Calculated properties

Crystal, System, Method, Remark, ε∞ (mean)
tetragonal (P42/nmc) ZrO2, "clamped to the polar phase's (011) plane at -2% biaxial strain, in its own lowest orientation", LDA, not checked against measurements, 5.60
N-doped tetragonal (P42/nmc) HfO2 with N on 3.12% of anion sites and charge-compensating O vacancies on 1.56% of O sites, "constrained to polar-phase (001) (ε_biaxial = +2%), own most stable orientation, Hf32O61N2 per cell", r2SCAN+rVV10, "not checked against measurements; the tetragonal cell is distorted, and is tetragonal only on average", 4.76
"HfO2:Sc (Pca2₁, 18.8% cation-site substitution, 4.69% of O sites vacant for charge balance)", "unstressed, disorder represented by a single Hf26Sc6O61 quasirandom cell", r2SCAN+rVV10, not checked against measurements; the polar phase is strongly distorted; a more distorted form of the stress-free polar phase is lower, 4.64
"tetragonal HfO2 in P42/nmc with Ce on 12.5% of cation sites, dopants filling adjacent cation planes in sequence, normal to b of the polar phase", "σ = 0, Hf28Ce4O64 supercell", r2SCAN+rVV10, not checked against measurements, 5.05
tetragonal (P42/nmc) Hf0.5Zr0.5O2 with Gd on 6.25% of the cation sites and Ta on 6.25% of the cation sites, "stress-free, one quasi-random Hf14Zr14Gd2Ta2O64 cell", r2SCAN+rVV10, not checked against measurements, 4.93
tetragonal (P42/nmc) Hf0.5Zr0.5O2 with Sc on 6.25% of the cation sites and compensating vacancies on 1.56% of the O sites, "clamped to the polar phase's (001) plane at -2% biaxial strain, in its own lowest orientation, one quasi-random Hf15Zr15Sc2O63 cell", PBEsol, not checked against measurements, 5.37
P42/nmc tetragonal ZrO2 containing 12.5% titanium on the metal sites, "in-plane lattice fixed to the polar phase's (001) plane at +2% biaxial strain, most stable orientation of this phase, one Zr28Ti4O64 special quasirandom structure", r2SCAN+rVV10, "not checked against measurements; the tetragonal cell is distorted, and is tetragonal only on average", 5.12
"P21/c HfO2 with 12.5% of the cations replaced by Eu, charge-balanced by O vacancies at 3.12% site concentration", "unstressed, disorder represented by a single Hf28Eu4O62 quasirandom cell", PBEsol, not checked against measurements, 4.85
polar orthorhombic (Pca21) ZrO2 with Lu on 12.5% of the cation sites and Nb on 12.5% of the cation sites, "unstressed, disorder represented by a single Zr24Lu4Nb4O64 quasirandom cell", PBEsol, not checked against measurements, 5.62
t-ZrO2 (space group P42/nmc) co-doped with 6.25% La and 6.25% Al on cation sites plus 3.12% compensating V_O per O site, "unstressed, disorder represented by a single Zr28La2Al2O62 quasirandom cell", PBEsol, "not checked against measurements; the tetragonal cell is distorted, and is tetragonal only on average", 5.38
"Hf0.5Zr0.5O2:Y (Pca2₁, 12.5% cation-site substitution, 3.12% of O sites vacant for charge balance)", "unstressed, disorder represented by a single Hf14Zr14Y4O62 quasirandom cell", PBEsol, not checked against measurements, 5.14
monoclinic (P21/c) ZrO2 with N on 3.12% of the anion sites and H on 3.12% of the anion sites, "σ = 0, Zr32O60N2H2 supercell", HSE06, not checked against measurements, 4.63
"cation–anion codoped Pca2₁ ZrO2 (Sc on 3.12% of cation sites, F on 1.56% of anion sites)", "unstressed, disorder represented by a single Zr31ScO63F quasirandom cell", r2SCAN+rVV10, not checked against measurements, 5.02
polar Pca2₁ phase of ZrO2 with 3.12 cat.% Ti, "unstressed, disorder represented by a single Zr31TiO64 quasirandom cell", r²SCAN, not checked against measurements, 5.09
t-phase Hf0.5Zr0.5O2 (space group P42/nmc) with 6.25 cation% Sc and 6.25 cation% Ta, "unstressed, disorder represented by a single Hf14Zr14Sc2Ta2O64 quasirandom cell", PBEsol, not checked against measurements, 5.41
t-Hf0.5Zr0.5O2 (space group P42/nmc) co-doped with 6.25% Gd and 3.12% Ce on cation sites plus 1.56% compensating V_O per O site, "unstressed, disorder represented by a single Zr15Hf14Gd2CeO63 quasirandom cell", PBEsol, not checked against measurements, 5.41